DFT results

Calculations on gallium-site tantalum in wurtzite GaN (charge +1, spin 1/2, about Cs symmetry, nucleus: Ga with 4 N at 1.93 to 1.97 Å, 3.19 Å from the atom with the most spin) with HSE06 (remark: the isotropic part lacks core polarization) yield a ⁶⁹Ga principal hyperfine coupling constant (smallest in magnitude) of 168 MHz, an intermediate-magnitude principal value of the ⁶⁹Ga hyperfine tensor of 168 MHz and a principal value of A(⁶⁹Ga) with the greatest magnitude of 182 MHz.